First-principles data

## Cd<sub>2</sub>Pb<sub>3</sub>Se<sub>2</sub>Te<sub>3</sub> (#8), cell parameters taken from Cd<sub>2</sub>Hg<sub>3</sub>Se<sub>2</sub>Te<sub>3</sub>
BLYP results
calculated band gap: 0.59 eV

## NaCoFeF<sub>6</sub> (#102)
PBE+U results
formation energy: -2.66 eV atom⁻¹

## MoVSn<sub>2</sub>Se<sub>8</sub> (#10), pressurized to 6 GPa
rev-vdW-DF2 results
cell volume per atom: 20.9 Å3/atom

## BiIn3O6 (R3), +1% uniaxial strain along [11-20]
PBE results
cell parameter a: 5.712 angstrom
length of lattice vector c: 14.94 angstrom
density ρ: 7.611 g/cm3
mean NN distance: 2.188 angstrom
minimum first-shell distance around In: 2.148 angstrom
d<sub>max</sub> from In to its first coordination shell: 2.318 angstrom

## In<sub>4</sub>YSc<sub>3</sub>N<sub>8</sub> (#156)
r2SCAN results
density ρ: 5.355 g/cm3
mean NN distance: 2.140 angstrom
cell parameter a: 3.604 angstrom
length of lattice vector c: 21.91 angstrom
average nearest-neighbor distance at the 4-coordinate Y site: 2.225 angstrom

## Rh<sub>3</sub>Te<sub>8</sub> (#148), uniaxial strain ∥ [1-100]: -0.75%
PET-OMat-S (machine-learned potential) results
E<sub>strained</sub> − E<sub>unstrained</sub>: 0.311 meV atom⁻¹
σ (uniaxial, tension positive): -0.535 GPa

## MnSnSe<sub>3</sub> (#146), uniaxial strain ∥ [0001]: -1%
r2SCAN results
magnetization M: 0.76 μB/atom

## CdHg<sub>2</sub>Te<sub>3</sub> (#8)
Stillinger-Weber (force field) results
remark: without LO-TO splitting
maximum zone-center phonon frequency (no LO-TO splitting): 193 cm-1

## ZrSiC<sub>2</sub> (#156), -1% (0001) biaxial strain
PBE results
E<sub>strained</sub> − E<sub>unstrained</sub>: 2.714 meV atom⁻¹
mean in-plane normal stress in the tension-positive convention: -3.154 GPa

## GdFePt (Imma), +2.4% biaxial strain in the (001) plane
PET-OMat-S (machine-learned potential) results
E<sub>strained</sub> − E<sub>unstrained</sub>: 10.68 meV atom⁻¹
mean in-plane normal stress in the tension-positive convention: 3.767 GPa

## ScGaAl2N4 (Cm), at 2.5 GPa
PBE results
calculated E<sub>g</sub> (direct): 3.252 eV

## NbMoSe2Te2 (Pm)
revTPSS results
DOS near E<sub>F</sub> (about ±0.4 eV): 0.418 states/eV per atom

## CoCu<sub>3</sub>Al<sub>4</sub> (#156)
PET-OMat-S (machine-learned potential) results
cell volume per atom: 13.6 Å3/atom

## Zn<sub>2</sub>BVO<sub>6</sub> (#146)
PET-OMat-S (machine-learned potential) results
cell volume per atom: 10.0 Å3/atom

## LaRhGe3 (I4mm)
r2SCAN results
cell volume per atom: 19.9 Å3/atom

## Re<sub>2</sub>S<sub>3</sub>Se, atomically thin sheet
PBE results
remark: doubtful
electron work function: 4.33 eV